Calculated properties

1. ZrO2 (polar orthorhombic Pca2₁) doped with Mg on 3.12% of the cation sublattice and charge-balanced by vacancies on 1.56% of O sites, zero stress, one Zr31MgO63 SQS supercell, coherent switching path through the t-phase: r²SCAN+rVV10 (remark: this method missed its lab check; real films switch at far lower fields) forward intrinsic coercive field (maximum-slope estimate from the switching path) 8.7 MV/cm, ideal coercive field from the steepest point of the switching energy profile, backward 7.0 MV/cm
2. polar o-Hf0.5Zr0.5O2 co-doped on the cation sublattice with Sc (6.25%) and Ta (6.25%), zero stress, one Hf14Zr14Sc2Ta2O64 SQS supercell, coherent switching path through the t-phase: LDA (remark: the same calculation in r2SCAN+rVV10 missed its lab check; real films switch at far lower fields) forward intrinsic coercive field (maximum-slope estimate from the switching path) 14.8 MV/cm, ideal coercive field from the steepest point of the switching energy profile, backward 15.5 MV/cm
3. magnesium- and tantalum-codoped wurtzite AlN, with 16.7% and 8.33% of cation sites occupied, respectively, biaxially strained (-1%) (0001) film, single Al36Mg8Ta4N48 SQS, coherent polarization reversal through the layered hexagonal phase: LDA (remark: the same calculation in r2SCAN+rVV10 missed its lab check; real films switch at far lower fields) forward intrinsic coercive field (maximum-slope estimate from the switching path) 33.0 MV/cm, ideal coercive field from the steepest point of the switching energy profile, backward 31.4 MV/cm
4. polar orthorhombic (Pca21) Hf0.5Zr0.5O2 with In on 3.12% of the cation sites and Ta on 3.12% of the cation sites, stress-free, one quasi-random Hf15Zr15InTaO64 cell, uniform polarization reversal through the tetragonal structure: LDA (remark: the same calculation in r2SCAN+rVV10 missed its lab check; real films switch at far lower fields) forward intrinsic coercive field (maximum-slope estimate from the switching path) 14.5 MV/cm, ideal coercive field from the steepest point of the switching energy profile, backward 14.5 MV/cm
5. Hf0.5Zr0.5O2 (polar orthorhombic Pca2₁) doped with Ga on 6.25% of the cation sublattice and charge-balanced by vacancies on 1.56% of O sites, (111)-oriented film at +1% epitaxial strain, biaxial, one Hf15Zr15Ga2O63 special quasirandom structure, uniform switching in which polar layers become spacers and vice versa: r²SCAN (remark: the same calculation in r2SCAN+rVV10 missed its lab check; real films switch at far lower fields) forward intrinsic coercive field (maximum-slope estimate from the switching path) 8.9 MV/cm, ideal coercive field from the steepest point of the switching energy profile, backward 5.5 MV/cm
6. Ge-alloyed polar Pca2₁ Hf0.5Zr0.5O2 with Ge on 6.25% of cation sites, (001)-oriented film at 0% epitaxial strain, biaxial, one Hf15Zr15Ge2O64 special quasirandom structure, uniform switching in which polar layers become spacers and vice versa: r²SCAN+rVV10 (remark: this method missed its lab check; real films switch at far lower fields) forward intrinsic coercive field (maximum-slope estimate from the switching path) 9.4 MV/cm, ideal coercive field from the steepest point of the switching energy profile, backward 8.7 MV/cm
7. polar orthorhombic (Pca21) HfO2 with Al on 6.25% of the cation sites and compensating vacancies on 1.56% of the O sites, (001) film at +2% biaxial strain, one quasi-random Hf30Al2O63 cell, uniform polarization reversal with oxygen crossing the cation planes, through Pbcm: LDA (remark: the same calculation in r2SCAN+rVV10 missed its lab check; real films switch at far lower fields) forward intrinsic coercive field (maximum-slope estimate from the switching path) 19.7 MV/cm, ideal coercive field from the steepest point of the switching energy profile, backward 16.5 MV/cm
8. HfO2 (polar orthorhombic Pca2₁) doped with Er on 12.5% of the cation sublattice and charge-balanced by vacancies on 3.12% of O sites, zero stress, one Hf28Er4O62 SQS supercell, coherent switching path through the t-phase: r²SCAN (remark: the same calculation in r2SCAN+rVV10 missed its lab check; real films switch at far lower fields) forward intrinsic coercive field (maximum-slope estimate from the switching path) 10.4 MV/cm, ideal coercive field from the steepest point of the switching energy profile, backward 3.3 MV/cm
9. polar orthorhombic HfO2 containing Si on 3.12% of cation sites and uncompensated V_O on 3.12% of O sites, zero stress, one Hf31SiO62 SQS supercell, coherent switching path through the t-phase: r²SCAN+rVV10 (remark: this method missed its lab check; the tetragonal structure is distorted; real films switch at far lower fields) forward intrinsic coercive field (maximum-slope estimate from the switching path) 17.8 MV/cm, ideal coercive field from the steepest point of the switching energy profile, backward 15.0 MV/cm
10. polar o-HfO2 co-doped on the cation sublattice with Y (6.25%) and Ta (6.25%), stress-free, one Hf28Y2Ta2O64 SQS, homogeneous ferroelectric reversal, oxygen shifting across the cation planes via the Pbcm phase: GGA-PBEsol (remark: the same calculation in r2SCAN+rVV10 missed its lab check; real films switch at far lower fields) forward intrinsic coercive field (maximum-slope estimate from the switching path) 18.3 MV/cm, ideal coercive field from the steepest point of the switching energy profile, backward 18.3 MV/cm
11. ZrO2 (polar orthorhombic Pca2₁) doped with Gd on 6.25% of the cation sublattice and charge-balanced by vacancies on 1.56% of O sites, (001) film, +1% biaxial strain, Zr30Gd2O63 SQS cell, homogeneous polarization switching via Pbcm with O crossing the cation planes: LDA (remark: the same calculation in r2SCAN+rVV10 missed its lab check; real films switch at far lower fields) forward intrinsic coercive field (maximum-slope estimate from the switching path) 16.2 MV/cm, ideal coercive field from the steepest point of the switching energy profile, backward 14.7 MV/cm
12. wurtzite GaN alloyed with Sc at 33.3% of the cation sites, biaxially strained (+3%) (0001) film, single Ga32Sc16N48 SQS, coherent polarization reversal through the layered hexagonal phase: LDA (remark: the same calculation in r2SCAN+rVV10 missed its lab check; real films switch at far lower fields) forward intrinsic coercive field (maximum-slope estimate from the switching path) 15.6 MV/cm, ideal coercive field from the steepest point of the switching energy profile, backward 15.5 MV/cm